Calculations on Co$_3$Fe$_3$Cu$_2$ [Cmmm] with DFT-HSE06 (remark: doubtful: the cell isn't fully relaxed) yield a net spin moment of 1.9 μ_B/atom.

Calculations on Li$_2$MgCuF$_6$ [P4/mmm] with rev-vdW-DF2 yield a net spin moment of 0.1 μ_B/atom.

With DFT-r2SCAN, we obtain for CsNpAgS$_3$ [Cmcm] a net spin moment of 0.5 μ_B/atom.

Calculations on Ni$_3$Co$_4$Pt$_3$ [P3m1] with DFT-PBEsol yield a net spin moment of 1.0 μ_B/atom.

With N12, we obtain for Mn$_2$CoAl [F$\bar{4}$3m] (+0.75% biaxial strain in the (110) plane) (remark: doubtful) a net spin moment of 0.5 μ_B/atom. Experiment gives unstrained Mn2CoAl (inverse Heusler, F-43m) a saturation moment per atom of 0.487 μB (arc-melted).

Calculations on Fe$_5$Al$_6$ [Immm] (+1% biaxial strain in the (010) plane, other dimensions held) with DFT-r2SCAN yield a net spin moment of 0.7 μ_B/atom.

With optB88-vdW+U, we obtain for SrFeCr$_2$O$_8$ [P$\bar{3}$m1] (+2% uniaxial strain along [11-20]) a net spin moment of 0.3 μ_B/atom.

With mBEEF, we obtain for NbW2Mo3Co7 [R3m] a net spin moment of 0.8 μ_B/atom.

With DFT-HSE06, we obtain for Mn$_3$Pd$_3$Pt$_2$Ni$_2$ [P4mm] (remark: doubtful: it relaxed to a cell whose proportions differ from the given one's by over 8%) a net spin moment of 1.6 μ_B/atom.

With optB88-vdW, we obtain for Mn$_5$Fe$_2$Ni$_3$ [P4/mmm] a net spin moment of 1.9 μ_B/atom.

Calculations on MnGeSe$_4$ [C2/m] (spins alternating (110) planes) with rVV10 yield a net spin moment of 0.0 μ_B/atom.

With DFT-PBEsol, we obtain for MnCoPtAl [F$\bar{4}$3m] (-1% biaxial strain in the (110) plane) a net spin moment of 1.2 μ_B/atom.

Calculations on EuMgAl$_3$ [I$\bar{4}$m2] with DFT-r2SCAN yield a net spin moment of 1.4 μ_B/atom.

Calculations on MnAl [Pm-3m] (+2.4% biaxial strain in the (001) plane, other dimensions held) with DFT-HSE06 yield a net spin moment of 1.9 μ_B/atom.

With DFT-PBEsol, we obtain for AgNaVF6 [F-43m] a net spin moment of 0.1 μ_B/atom.

With DFT-r2SCAN, we obtain for Fe$_7$Co$_5$PtNi [P4mm] (at 10 GPa) a net spin moment of 2.2 μ_B/atom.

Calculations on MnCo$_7$ [Im$\bar{3}$m] with DFT-PBEsol yield a net spin moment of 1.9 μ_B/atom.

Calculations on W3VSe8 [P-6m2] (+1.6% biaxial strain in the (10-10) plane, other dimensions held) with r2SCAN+D3(BJ) yield a net spin moment of 0.1 μ_B/atom.

Calculations on TiV$_3$W$_8$ [P$\bar{4}$m2] with vdW-DF-C09 yield a net spin moment of 0.1 μ_B/atom.

With rev-vdW-DF2, we obtain for TiMoS$_2$Te$_2$ [P$\bar{6}$m2] (+0.75% biaxial strain in the (0001) plane) a net spin moment of 0.0 μ_B/atom.

Calculations on MnGa$_4$ [Im$\bar{3}$m] (+1.5% shear strain between [110] and [001]) with r2SCAN+rVV10 (remark: not the ground state) yield a net spin moment of 0.2 μ_B/atom.

With DFT-HSE06, we obtain for W2Mo5Co [Pmmm] a net spin moment of 0.3 μ_B/atom.

Calculations on CrAu$_2$ [I4/mmm] with DFT-PBEsol yield a net spin moment of 0.0 μ_B/atom.

Calculations on copper metavanadate (CuV$_2$O$_6$) [P$\bar{1}$] (-1% uniaxial strain along [001]) with DFT-HSE06 yield a net spin moment of 0.1 μ_B/atom.